DFT results

Within r²SCAN, Ca5RhPd2 (Pbam) is found to have a Ca 3d contribution to N(EF) in states per eV per Ca atom of 0.37, a Rh 4d contribution to N(EF) in states per eV per Rh atom of 0.19 and a Pd 4d contribution to N(EF) in states per eV per Pd atom of 0.084.